Simulation summary

an adlayer of NH on Si-terminated hexagonal MoSi2(10-11) (1.07 nm² cell) was studied in r2SCAN+rVV10//rev-vdW-DF2 (remark: not checked against measurements), where its mean formation energy per adsorbate at 0.9 per nm², against NH3(g) and H2(g) equals -0.64 eV, its mean formation energy per adsorbate at 5.6 per nm², against NH3(g) and H2(g) equals -0.74 eV, its mean formation energy per adsorbate at 7.5 per nm², against NH3(g) and H2(g) equals -0.74 eV, its mean formation energy per adsorbate at 9.4 per nm², against NH3(g) and H2(g) equals -0.72 eV and its mean formation energy per adsorbate at 11.2 per nm², against NH3(g) and H2(g) equals -0.64 eV.